Calculated properties

According to rev-vdW-DF2, the reaction Ta(NH2)Cl3* → TaCl3* + NH2* on N-terminated ε-TaN(10-11) has a tantalum-nitrogen distance in the activated complex (bond being broken) of 3.35 Å, an absolute value of the transition-state imaginary frequency, frozen slab of 101 1/cm, a q$_{Bader}$(ads) at the TS of -0.57 e and a change in forward activation energy on including zero-point energy of -0.06 eV.